Formula & Space group & Case & Functional & Remark & Classical electron capture barrier at charge +1 from the configuration coordinate diagram [eV] & Eb (Marcus), electron capture, q = +1 [eV] \\
\hline
monoclinic hafnia & P2_1/c & point defect Hf_i, μ_tot(q = +1) = 1 μB, μ_tot(q = 0) = 0 μB, q = +1 in a metastable atomic configuration & HSE & such barriers missed their lab check, and real ones can be far lower & 0.05 & 0.04 \\